{"formula": "FrCuPaSe3", "sg": "Cmcm, No. 63", "xc": "r²SCAN+rVV10 shifted to the HSE06 gap", "long-wavelength limit of the optical refractive index n∞": 2.32, "clamped-ion dielectric permittivity ε(∞)": 5.38, "589 nm refractive index": 2.46, "birefringence Δn at long wavelengths": 0.203, "birefringence at 589 nm": 0.291, "direct absorption onset at α = 1 μm⁻¹ [eV]": 2.33}
{"formula": "LaBi3Se6", "sg": "P2_1/m, No. 11", "xc": "r²SCAN shifted to the HSE06 gap + spin-orbit coupling", "long-wavelength limit of the optical refractive index n∞": 3.65, "clamped-ion dielectric permittivity ε(∞)": 13.3, "589 nm refractive index": 4.35, "birefringence Δn at long wavelengths": 0.142, "birefringence at 589 nm": 0.446, "direct absorption onset at α = 1 μm⁻¹ [eV]": 1.07}
{"formula": "Ba2ThO4", "sg": "Pbam", "xc": "r²SCAN shifted to the HSE06 gap", "long-wavelength limit of the optical refractive index n∞": 1.93, "clamped-ion dielectric permittivity ε(∞)": 3.72, "589 nm refractive index": 1.96, "birefringence Δn at long wavelengths": 0.033, "birefringence at 589 nm": 0.037, "Vd": 38}
{"formula": "K2PuBr2Cl4", "sg": "C2/m, No. 12", "xc": "r²SCAN+rVV10 shifted to the HSE06 gap", "long-wavelength limit of the optical refractive index n∞": 1.78, "clamped-ion dielectric permittivity ε(∞)": 3.15, "589 nm refractive index": 1.83, "birefringence Δn at long wavelengths": 0.080, "birefringence at 589 nm": 0.109, "direct absorption onset at α = 1 μm⁻¹ [eV]": 2.62}
{"formula": "orthorhombic SiAs2", "sg": "Pbam, No. 55", "xc": "r²SCAN+rVV10 shifted to the HSE06 gap", "long-wavelength limit of the optical refractive index n∞": 3.28, "clamped-ion dielectric permittivity ε(∞)": 10.8, "589 nm refractive index": 3.83, "birefringence Δn at long wavelengths": 0.185, "birefringence at 589 nm": 0.197, "direct absorption onset at α = 1 μm⁻¹ [eV]": 1.80}
{"formula": "Rb2AgBr3Cl", "sg": "Amm2", "xc": "r²SCAN+rVV10 shifted to the HSE06 gap", "long-wavelength limit of the optical refractive index n∞": 2.17, "clamped-ion dielectric permittivity ε(∞)": 4.73, "589 nm refractive index": 1.73, "birefringence Δn at long wavelengths": 0.771, "birefringence at 589 nm": 0.231, "direct absorption onset at α = 1 μm⁻¹ [eV]": 1.38}
{"formula": "Ca4Mg4Fe3H22", "sg": "P-43m, No. 215", "xc": "r²SCAN shifted to the HSE06 gap", "long-wavelength limit of the optical refractive index n∞": 1.97, "clamped-ion dielectric permittivity ε(∞)": 3.87, "589 nm refractive index": 2.01, "Vd": 32, "direct absorption onset at α = 1 μm⁻¹ [eV]": 4.17, "computed absorption threshold measured from the band-gap energy [eV]": 0.36}
{"formula": "CsK2AlO3", "sg": "C2/m, No. 12", "xc": "r²SCAN shifted to the HSE06 gap", "long-wavelength limit of the optical refractive index n∞": 1.67, "clamped-ion dielectric permittivity ε(∞)": 2.80, "589 nm refractive index": 1.70, "birefringence Δn at long wavelengths": 0.006, "birefringence at 589 nm": 0.007, "Vd": 41}